Calculated properties

formula & space group & method & remark & electron effective mass [m_e] \\
\hline
Sr₄SeS₅ & Cm, monoclinic & OFR2 & doubtful & 0.43 \\
Rb2Cu2TeSe & Amm2 & r2SCAN+D3(BJ) & - & 0.34 \\
Ag₂Sr₂AsPO₈ & Amm2, orthorhombic & r2SCAN+D4 & - & 0.41 \\
AuNaK₂O & P4/mmm, tetragonal & SOGGA11 & - & 0.40 \\
FeC₂N₂S₂ & P-1, triclinic & r2SCAN+rVV10 & doubtful & 2.48 \\
K₂GeCl₆ & I4/m, tetragonal & GGA-PBEsol & - & 0.55 \\
Hg3As2BrCl & P1 & r2SCAN+D3(BJ)-ATM+SOC & - & 0.31 \\
TaAlSrBaO₆ & F-43m, cubic & LDA & - & 0.76 \\
Zn₄Se₂STe & I-42m, tetragonal & r2SCAN+D4 & - & 0.14 \\
Zn₂Hg₂MgTe₅ & Imm2, orthorhombic & PBEsol+D3(BJ)+U & - & 0.06 \\
GaAlSc₂N₄ & C2/m, monoclinic & HSE & doubtful & 0.42 \\
Zn₄HgS₅ & I-4m2, tetragonal & SCAN+rVV10 & - & 0.18 \\
In₂SSe₂ & I4₁md, tetragonal & r2SCAN+rVV10 & - & 0.24 \\
Lu₂Ti₂O₇ (lutetium titanate) & C2/m, monoclinic & AM05 & doubtful & 2.29 \\
V₂InAlO₈ & C2/m, monoclinic & AM05 & doubtful & 3.76 \\
Ag₂BeSiS₄ & I-4, tetragonal & EV93 & - & 0.29 \\
HgK₂SiS₃Se & Cm, monoclinic & HSE & - & 0.26 \\
Cu2CdGeS3Te & Cm & r²SCAN & - & 0.11 \\
ZnBeTe₂ & Pmc2₁, orthorhombic & HSEsol & - & 0.30 \\
Mg₆Te₅S & Pm, monoclinic & r²SCAN & - & 0.26 \\
Rb₂KCsTe₂ & P-3m1, trigonal & LDA & - & 0.21 \\
CdCu₂SiS₂Te₂ & Fmm2, orthorhombic & HISS+SOC & - & 0.23 \\
CaSr₂Te₃ & P-3m1, trigonal & r²SCAN & - & 0.36 \\
NbV3O10 & Pm & rVV10 & - & 2.63 \\
FeKF₆ & R-3m, rhombohedral & GGA-PBEsol & doubtful & 5.46 \\
BiBaRb & P4/nmm, tetragonal & GGA-PBEsol & - & 0.21 \\
PoAlGaTe₄ & I-4, tetragonal & r2SCAN+D4 & doubtful & 0.46 \\
Li₅NaH₄At₂ & C222, orthorhombic & r²SCAN & doubtful & 0.36 \\
OsSrK₂O₆ & Fm-3m, cubic & r²SCAN & - & 0.87 \\
Ag₃LiO₂ & Amm2, orthorhombic & HSE & - & 0.41 \\
Sb2Se2ICl & C2/m & BEEF-vdW & - & 0.32 \\
Zn₃MgSTe₃ & Pmm2, orthorhombic & MGGAC & - & 0.25 \\